HfTiS4 [P2/m, No. 10]
functional: PBE+D3(BJ)
cell parameter a: 5.637 angstrom
length of lattice vector b: 3.492 angstrom
c lattice constant: 6.038 angstrom
density ρ: 4.954 g cm⁻³
average nearest-neighbor distance ⟨d_NN⟩: 2.449 angstrom
conventional unit cell angle β: 90.04 degrees

TiTaCAl [R3m, No. 160]
functional: DFT-PBE
cell parameter a: 3.067 angstrom
c lattice constant: 21.10 angstrom
density ρ: 7.761 g cm⁻³
average nearest-neighbor distance ⟨d_NN⟩: 2.325 angstrom
shortest C–X distance (X in the first shell): 2.108 angstrom
longest C bond length in the first coordination shell: 2.183 angstrom

Ta2V3Si [P6_3/mmc, No. 194]
functional: DFT-PBEsol
cell parameter a: 4.887 angstrom
c lattice constant: 8.331 angstrom
density ρ: 10.46 g cm⁻³
average nearest-neighbor distance ⟨d_NN⟩: 2.571 angstrom

BaSrZr2O6 [P4/mmm, No. 123], -4.5% (001) biaxial strain
functional: DFT (LDA)
cell parameter a: 3.927 angstrom
c lattice constant: 8.420 angstrom
density ρ: 6.439 g cm⁻³
average nearest-neighbor distance ⟨d_NN⟩: 2.155 angstrom
shortest Zr–X distance (X in the first shell): 1.964 angstrom
longest Zr bond length in the first coordination shell: 2.137 angstrom

LaMnFeIr2As12 [P-1, No. 2]
functional: DFT-PBE
cell parameter a: 7.360 angstrom
length of lattice vector b: 7.361 angstrom
c lattice constant: 7.366 angstrom
density ρ: 8.270 g cm⁻³
average nearest-neighbor distance ⟨d_NN⟩: 2.435 angstrom

WVO4 [Cmmm]
functional: DFT-PBE
cell parameter a: 6.644 angstrom
length of lattice vector b: 6.854 angstrom
c lattice constant: 2.862 angstrom
density ρ: 7.613 g cm⁻³
average nearest-neighbor distance ⟨d_NN⟩: 1.967 angstrom

Cr2HfZrN4 [Cmmm, No. 65]
functional: DFT-PBE
cell parameter a: 6.268 angstrom
length of lattice vector b: 8.776 angstrom
c lattice constant: 3.130 angstrom
density ρ: 8.289 g cm⁻³
average nearest-neighbor distance ⟨d_NN⟩: 2.190 angstrom
shortest Zr–X distance (X in the first shell): 2.209 angstrom

In2Ga3As5 [R3m, No. 160], +3% (0001) biaxial strain
functional: DFT-PBEsol
cell parameter a: 4.249 angstrom
c lattice constant: 49.90 angstrom
density ρ: 5.194 g cm⁻³
average nearest-neighbor distance ⟨d_NN⟩: 2.507 angstrom
shortest In–X distance (X in the first shell): 2.617 angstrom
longest In bond length in the first coordination shell: 2.639 angstrom

AuCo4In3 [P-6m2], at 5 GPa
functional: DFT-PBEsol
cell parameter a: 2.842 angstrom
c lattice constant: 17.76 angstrom
density ρ: 10.39 g cm⁻³
average nearest-neighbor distance ⟨d_NN⟩: 2.543 angstrom

wurtzite AlN [P63mc]
functional: DFT-PBE
cell parameter a: 3.129 angstrom
c lattice constant: 5.017 angstrom
density ρ: 3.201 g cm⁻³
average nearest-neighbor distance ⟨d_NN⟩: 1.902 angstrom
shortest N–X distance (X in the first shell): 1.902 angstrom
longest N bond length in the first coordination shell: 1.914 angstrom
measured: a = 3.111, c = 4.978 Å, density 3.2 g/cm³ (wurtzite, technical-grade ceramic, approximate guide value)

CoAl [R-3m], R-3m order
functional: DFT-PBE
cell parameter a: 2.715 angstrom
c lattice constant: 11.69 angstrom
density ρ: 5.739 g cm⁻³
average nearest-neighbor distance ⟨d_NN⟩: 2.500 angstrom
measured: CoAl (B2, Pm-3m): density 6.14 g/cm³ (from lattice parameters)

MgZnTe2 [P-4m2], +1% biaxial strain in the (001) plane
functional: DFT-PBEsol
cell parameter a: 4.445 angstrom
c lattice constant: 6.248 angstrom
density ρ: 4.640 g cm⁻³
average nearest-neighbor distance ⟨d_NN⟩: 2.688 angstrom
shortest Zn–X distance (X in the first shell): 2.659 angstrom
longest Zn bond length in the first coordination shell: 2.659 angstrom

Li6NiV2F18 [C2/m, No. 12]
functional: PBE+U
cell parameter a: 15.51 angstrom
length of lattice vector b: 8.954 angstrom
c lattice constant: 4.607 angstrom
conventional unit cell angle β: 90.30 degrees

Mn5Ni3O12 [Im-3, No. 204]
functional: PBE+U
cell parameter a: 7.298 angstrom

InGa5As6 [P3m1, No. 156]
functional: DFT-PBEsol
cell parameter a: 4.036 angstrom
c lattice constant: 20.04 angstrom
density ρ: 5.361 g cm⁻³
average nearest-neighbor distance ⟨d_NN⟩: 2.469 angstrom
shortest As–X distance (X in the first shell): 2.448 angstrom
longest As bond length in the first coordination shell: 2.627 angstrom

tetragonal SnF2, uniaxial [001] strain of +4.5%
functional: DFT-PBEsol
cell parameter a: 5.000 angstrom
c lattice constant: 8.551 angstrom
density ρ: 4.869 g cm⁻³
average nearest-neighbor distance ⟨d_NN⟩: 2.119 angstrom
shortest F–X distance (X in the first shell): 2.119 angstrom
longest F bond length in the first coordination shell: 2.312 angstrom
measured: unstrained SnF2 (C2/c): density 4.85 g/cm³ (293 K)

NiCu3Al4 [P4/mmm, No. 123], -1.5% (110) biaxial strain
functional: DFT-PBEsol
cell parameter a: 2.933 angstrom
c lattice constant: 11.49 angstrom
density ρ: 6.000 g cm⁻³
average nearest-neighbor distance ⟨d_NN⟩: 2.486 angstrom
shortest Al–X distance (X in the first shell): 2.454 angstrom
longest Al bond length in the first coordination shell: 2.933 angstrom

Ga4N3F3 [C2, No. 5]
functional: DFT-PBE
cell parameter a: 9.830 angstrom
length of lattice vector b: 4.884 angstrom
c lattice constant: 5.449 angstrom
density ρ: 5.582 g cm⁻³
average nearest-neighbor distance ⟨d_NN⟩: 1.969 angstrom
conventional unit cell angle β: 120.7 degrees

cubic LaAlO3, +1.2% (111) biaxial strain
functional: DFT-PBEsol
cell parameter a: 3.794 angstrom
density ρ: 6.503 g cm⁻³
average nearest-neighbor distance ⟨d_NN⟩: 2.051 angstrom
shortest O–X distance (X in the first shell): 1.897 angstrom
longest O bond length in the first coordination shell: 1.897 angstrom
ε_⊥ (normal to the (111) plane): -0.566 %
measured: unstrained LaAlO3 (perovskite, Pm-3m): a = 3.79 Å (cubic perovskite cell); unstrained LaAlO3 (perovskite, R-3c): density 6.532 g/cm³ (from unit-cell volume)

Pt4Au3 [R3m, No. 160], uniaxial [0001] strain of +1%
functional: DFT (LDA)
cell parameter a: 2.778 angstrom
c lattice constant: 49.11 angstrom
density ρ: 20.82 g cm⁻³
average nearest-neighbor distance ⟨d_NN⟩: 2.776 angstrom
shortest Pt–X distance (X in the first shell): 2.772 angstrom
longest Pt bond length in the first coordination shell: 2.854 angstrom

CdZnS2 [P3m1, No. 156], -1% (0001) biaxial strain
functional: DFT-PBEsol
cell parameter a: 3.898 angstrom
c lattice constant: 6.580 angstrom
density ρ: 4.639 g cm⁻³
average nearest-neighbor distance ⟨d_NN⟩: 2.366 angstrom
shortest Zn–X distance (X in the first shell): 2.310 angstrom
longest Zn bond length in the first coordination shell: 2.364 angstrom

YPb2TaO6 [Amm2, No. 38]
functional: DFT-PBE
cell parameter a: 8.138 angstrom
length of lattice vector b: 6.200 angstrom
c lattice constant: 6.422 angstrom
density ρ: 7.997 g cm⁻³
average nearest-neighbor distance ⟨d_NN⟩: 2.065 angstrom
shortest Y–X distance (X in the first shell): 2.174 angstrom

LuNbSe4 [P-6m2, No. 187], +0.5% (0001) biaxial strain
functional: PBE+D3(BJ)
cell parameter a: 3.545 angstrom
c lattice constant: 12.93 angstrom
density ρ: 6.888 g cm⁻³
average nearest-neighbor distance ⟨d_NN⟩: 2.698 angstrom
shortest Nb–X distance (X in the first shell): 2.625 angstrom
longest Nb bond length in the first coordination shell: 2.625 angstrom

Ga2B2N3As [Pmm2], at 3 GPa
functional: rVV10
cell parameter a: 3.087 angstrom
length of lattice vector b: 6.516 angstrom
c lattice constant: 5.408 angstrom
density ρ: 4.244 g cm⁻³
average nearest-neighbor distance ⟨d_NN⟩: 1.720 angstrom
shortest B–X distance (X in the first shell): 1.480 angstrom

Na2PbSnO4 [P-6m2, No. 187]
functional: DFT-PBE
cell parameter a: 4.021 angstrom
c lattice constant: 9.467 angstrom
density ρ: 5.460 g cm⁻³
average nearest-neighbor distance ⟨d_NN⟩: 2.189 angstrom
shortest Pb–X distance (X in the first shell): 2.322 angstrom
longest Pb bond length in the first coordination shell: 2.322 angstrom

Sm2PrMn2Sn2 [Cmcm, No. 63]
functional: DFT-PBE
cell parameter a: 17.45 angstrom
length of lattice vector b: 7.010 angstrom
c lattice constant: 5.875 angstrom

Cd3SeTe2 [P3m1, No. 156], P3m1-type order, 33% pairs of dissimilar atoms
functional: DFT-PBEsol
cell parameter a: 4.480 angstrom
c lattice constant: 22.00 angstrom
density ρ: 5.832 g cm⁻³
average nearest-neighbor distance ⟨d_NN⟩: 2.715 angstrom

SiGe2N4 [P2_1/m, No. 11], +3% (010) biaxial strain
functional: DFT-PBEsol
cell parameter a: 8.115 angstrom
length of lattice vector b: 2.988 angstrom
c lattice constant: 8.148 angstrom
density ρ: 4.434 g cm⁻³
average nearest-neighbor distance ⟨d_NN⟩: 1.801 angstrom
shortest Ge–X distance (X in the first shell): 1.841 angstrom

Rb4VO4 [P-1, No. 2]
functional: PBE+U
cell parameter a: 6.821 angstrom
length of lattice vector b: 6.826 angstrom
c lattice constant: 9.869 angstrom

SnTe [Cmcm]
functional: rev-vdW-DF2
cell parameter a: 4.513 angstrom
length of lattice vector b: 12.37 angstrom
c lattice constant: 4.562 angstrom
density ρ: 6.423 g cm⁻³
average nearest-neighbor distance ⟨d_NN⟩: 2.944 angstrom
shortest interatomic distance involving Sn: 2.944 angstrom
measured: SnTe (rock salt, Fm-3m): density 6.44 g/cm³ (300 K)

GeSb2Se2Te2, freestanding sheet
functional: rVV10
cell parameter a: 4.176 angstrom
average nearest-neighbor distance ⟨d_NN⟩: 2.908 angstrom
geometric thickness (center to center of the outermost atoms): 11.03 angstrom
shortest Te–X distance (X in the first shell): 3.013 angstrom
longest Te bond length in the first coordination shell: 3.211 angstrom

CuGaSiO4 [Cc, No. 9], +1.5% (001) biaxial strain
functional: DFT-PBE
cell parameter a: 6.138 angstrom
length of lattice vector b: 10.89 angstrom
c lattice constant: 5.729 angstrom
density ρ: 4.432 g cm⁻³
average nearest-neighbor distance ⟨d_NN⟩: 1.709 angstrom
shortest Ga–X distance (X in the first shell): 1.849 angstrom